Simulation summary

PBEsol+DMFT gives VCuIn (P4/nmm, No. 129) a largest screened d-shell local moment in the paramagnetic phase of 0.306 Bohr magnetons, a largest instantaneous d-electron local moment of 1.941 Bohr magnetons and a quasiparticle mass enhancement of 1.284.

PBEsol+DMFT gives MoWBC2 (Imm2) (1 + 1 superlattice) a largest screened d-shell local moment in the paramagnetic phase of 0.145 Bohr magnetons, a largest instantaneous d-electron local moment of 1.719 Bohr magnetons and a quasiparticle mass enhancement of 1.079.

PBEsol+DMFT gives D022 niobium trialuminide (I4/mmm, No. 139) a largest screened d-shell local moment in the paramagnetic phase of 0.061 Bohr magnetons, a largest instantaneous d-electron local moment of 1.699 Bohr magnetons and a quasiparticle mass enhancement of 1.085.

PBEsol+DMFT predicts that B19 TiAu has a largest screened d-shell local moment in the paramagnetic phase of 0.511 Bohr magnetons, a largest instantaneous d-electron local moment of 1.726 Bohr magnetons and a quasiparticle mass enhancement of 1.537.

PBEsol+DMFT predicts that ZrNiCuAl (P-3m1, No. 164) has a largest screened d-shell local moment in the paramagnetic phase of 0.061 Bohr magnetons, a largest instantaneous d-electron local moment of 1.020 Bohr magnetons and a quasiparticle mass enhancement of 1.083.

PBEsol+DMFT predicts that W2CoNi (I4/mmm, No. 139) has a largest screened d-shell local moment in the paramagnetic phase of 0.380 Bohr magnetons, a largest instantaneous d-electron local moment of 1.493 Bohr magnetons and a quasiparticle mass enhancement of 1.447.

PBEsol+DMFT predicts that Nb3Tl (Pm-3n) has a largest screened d-shell local moment in the paramagnetic phase of 0.197 Bohr magnetons, a largest instantaneous d-electron local moment of 1.754 Bohr magnetons and a quasiparticle mass enhancement of 1.153.

PBEsol+DMFT predicts that Ta3FeNi (Cmmm, No. 65) (1/1 superlattice) has a largest screened d-shell local moment in the paramagnetic phase of 1.062 Bohr magnetons, a largest instantaneous d-electron local moment of 2.001 Bohr magnetons and a quasiparticle mass enhancement of 1.845.

PBEsol+DMFT predicts that SrMgNi2Si2 (P-3m1, No. 164) has a largest screened d-shell local moment in the paramagnetic phase of 0.034 Bohr magnetons, a largest instantaneous d-electron local moment of 0.935 Bohr magnetons and a quasiparticle mass enhancement of 1.105.

PBEsol+DMFT predicts that Fe2KSe2 (I4/mmm, No. 139) has a largest screened d-shell local moment in the paramagnetic phase of 2.624 Bohr magnetons and a largest instantaneous d-electron local moment of 2.821 Bohr magnetons.

PBEsol+DMFT gives PbCu2O3 (Pmmn) a largest screened d-shell local moment in the paramagnetic phase of 0.794 Bohr magnetons and a largest instantaneous d-electron local moment of 0.923 Bohr magnetons.

PBEsol+DMFT gives ReMoB2 (I-4m2, No. 119) (1/1 superlattice) a largest screened d-shell local moment in the paramagnetic phase of 0.051 Bohr magnetons, a largest instantaneous d-electron local moment of 1.714 Bohr magnetons and a quasiparticle mass enhancement of 1.033.

PBEsol+DMFT gives Fe3CoAl4 (P4/mmm, No. 123) a largest screened d-shell local moment in the paramagnetic phase of 0.591 Bohr magnetons, a largest instantaneous d-electron local moment of 1.726 Bohr magnetons and a quasiparticle mass enhancement of 1.680.

PBEsol+DMFT predicts that NbMoN2 (P63/mmc) has a largest screened d-shell local moment in the paramagnetic phase of 0.096 Bohr magnetons, a largest instantaneous d-electron local moment of 1.653 Bohr magnetons and a quasiparticle mass enhancement of 1.127.

PBEsol+DMFT gives ordered Mo0.5W0.5FePt2 (P4/mmm, No. 123) (2/2 superlattice) a largest screened d-shell local moment in the paramagnetic phase of 2.608 Bohr magnetons and a largest instantaneous d-electron local moment of 2.812 Bohr magnetons.

PBEsol+DMFT predicts that CuNi (P-6m2) (1 + 1 superlattice) has a largest screened d-shell local moment in the paramagnetic phase of 0.264 Bohr magnetons, a largest instantaneous d-electron local moment of 1.002 Bohr magnetons and a quasiparticle mass enhancement of 2.011.

PBEsol+DMFT predicts that huebnerite manganese tungstate (remark: not the ground state) has a largest screened d-shell local moment in the paramagnetic phase of 4.815 Bohr magnetons and a largest instantaneous d-electron local moment of 4.835 Bohr magnetons.

PBEsol+DMFT predicts that FeCoNi2 (P4/mmm, No. 123) has a largest screened d-shell local moment in the paramagnetic phase of 2.296 Bohr magnetons and a largest instantaneous d-electron local moment of 2.611 Bohr magnetons.

PBEsol+DMFT predicts that VMoSe2Te2 (P3m1) has a largest screened d-shell local moment in the paramagnetic phase of 0.720 Bohr magnetons, a largest instantaneous d-electron local moment of 1.964 Bohr magnetons and a quasiparticle mass enhancement of 1.669.

PBEsol+DMFT predicts that TaNi2Al (Fm-3m) has a largest screened d-shell local moment in the paramagnetic phase of 0.058 Bohr magnetons, a largest instantaneous d-electron local moment of 1.018 Bohr magnetons and a quasiparticle mass enhancement of 1.198.

PBEsol+DMFT gives WCo4Cu (F-43m, No. 216) a largest screened d-shell local moment in the paramagnetic phase of 0.255 Bohr magnetons, a largest instantaneous d-electron local moment of 1.463 Bohr magnetons and a quasiparticle mass enhancement of 1.480.

PBEsol+DMFT gives titanium nitride (P-62m, No. 189) a largest screened d-shell local moment in the paramagnetic phase of 0.189 Bohr magnetons, a largest instantaneous d-electron local moment of 1.458 Bohr magnetons and a quasiparticle mass enhancement of 1.189.

PBEsol+DMFT gives Zr2Mn2Co2SnPb (Pmn2_1, No. 31) (2/2 superlattice) (remark: doubtful: the result may owe much to the strain of another method's geometry) a largest screened d-shell local moment in the paramagnetic phase of 3.003 Bohr magnetons and a largest instantaneous d-electron local moment of 3.239 Bohr magnetons.

PBEsol+DMFT predicts that ZrTaNbN (P4mm, No. 99) (1/1 superlattice) has a largest screened d-shell local moment in the paramagnetic phase of 0.153 Bohr magnetons, a largest instantaneous d-electron local moment of 1.734 Bohr magnetons and a quasiparticle mass enhancement of 1.052.

PBEsol+DMFT gives ordered Hf0.5Ti0.5CoPdIn (P4mm, No. 99) (1/1 superlattice) a largest screened d-shell local moment in the paramagnetic phase of 0.494 Bohr magnetons, a largest instantaneous d-electron local moment of 1.603 Bohr magnetons and a quasiparticle mass enhancement of 1.722.

PBEsol+DMFT predicts that Nb3Te (Pm-3n) has a largest screened d-shell local moment in the paramagnetic phase of 0.072 Bohr magnetons, a largest instantaneous d-electron local moment of 1.736 Bohr magnetons and a quasiparticle mass enhancement of 1.102.

PBEsol+DMFT gives CrFePt2 (Pmm2, No. 25) (remark: not the ground state) a largest screened d-shell local moment in the paramagnetic phase of 3.727 Bohr magnetons and a largest instantaneous d-electron local moment of 3.923 Bohr magnetons.

PBEsol+DMFT gives ordered CrHf0.5Zr0.5TaC3 (Pmm2, No. 25) (1/1 superlattice) a largest screened d-shell local moment in the paramagnetic phase of 1.686 Bohr magnetons and a largest instantaneous d-electron local moment of 2.423 Bohr magnetons.

PBEsol+DMFT predicts that NbW5 (C2/m, No. 12) has a largest screened d-shell local moment in the paramagnetic phase of 0.087 Bohr magnetons, a largest instantaneous d-electron local moment of 1.698 Bohr magnetons and a quasiparticle mass enhancement of 1.014.

PBEsol+DMFT predicts that A15 trimolybdenum silicide (Pm-3n, No. 223) has a largest screened d-shell local moment in the paramagnetic phase of 0.038 Bohr magnetons, a largest instantaneous d-electron local moment of 1.740 Bohr magnetons and a quasiparticle mass enhancement of 1.093.

PBEsol+DMFT predicts that MoSi2-type Cr2Al has a largest screened d-shell local moment in the paramagnetic phase of 0.277 Bohr magnetons, a largest instantaneous d-electron local moment of 1.950 Bohr magnetons and a quasiparticle mass enhancement of 1.337.